{"formula": "transition state for the gas-phase ligand-exchange reaction IrF6 + In(CH3)3 → Ir(CH3)F5 + In(CH3)2F", "case": "quartet path, step 2 of 2", "xc": "ωB97X-D3(BJ)", "In-F internuclear distance for the bond formed in going from reactants to products [Å]": 2.11, "In-F Mayer bond order (bond formed by the reaction)": 0.39}